VIrO4 (Cmmm) | mBEEF | atomic volume 10.3 Å³ per atom
CuAl2-type CuIn2 (#140), +4.5% shear strain between [001] and [100] | hybrid DFT (HSE06) | density of states within about 0.2 eV of the Fermi energy 0.275 states/eV per atom | strain energy 3.601 meV atom⁻¹ | shear component of the stress tensor 0.999 GPa
LiAgF2 (R-3m) | rSCAN (remark: doubtful: it includes the strain energy of another functional's geometry) | heat of formation -2.12 eV atom⁻¹
Ba2Zn2SiAl (P-6m2), on the lattice of Ba2Zn2SiSn | PBEsol+D3 | density of states within about 0.2 eV of the Fermi energy 0.634 states/eV per atom
NiFeMn2 (#25), at 4 GPa | MEAM (force field) | atomic volume 11.6 Å³ per atom
ScY4N5 (I4/m) | DFT (PBEsol) | Hill-averaged shear modulus GH 131.5 GPa | Young's modulus (Voigt–Reuss–Hill average) 315.9 GPa | c11 355.5 GPa | c12 89.45 GPa | c13 86.16 GPa | c33 352.7 GPa
SrS2 (I4/mcm), at 4.5 GPa | DFT (r2SCAN) | lowest optical phonon frequency at Γ (imaginary shown as negative) 80.26 cm^-1 | Tr(κL)/3 at 300 K 7.283 W/m-K | 300 K lattice thermal conductivity (LTC) transverse to the c axis 7.261 W/m-K | κph ∥ c at 300 K 7.326 W/m-K | lattice thermal conductivity (κxx + κyy + κzz)/3 at 300 K with one isotope per element 7.344 W/m-K
MgSnN2 (magnesium tin nitride) (#156) | DFT (PBEsol) | Hill-averaged shear modulus GH 57.53 GPa | Young's modulus (Voigt–Reuss–Hill average) 149.2 GPa | c11 217.4 GPa | c12 93.45 GPa | c13 71.25 GPa | c33 200.1 GPa
Al5P3BiSb (#160) | hybrid DFT (HSE06) | calculated band gap Eg 0.26 eV
Cd3MgS2Se2 (#160) | hybrid DFT (HSE06) | atomic volume 21.0 Å³ per atom
K3Tl2InO6 (C2/m) | DFT (r2SCAN) | conduction-band effective mass 0.33 m_e
Ni2SiO4 (dinickel orthosilicate) (#227) | DFT (PBEsol) | heat of formation -1.55 eV atom⁻¹; vs measured: formation enthalpy -328 kcal/mol (spinel, 298 K)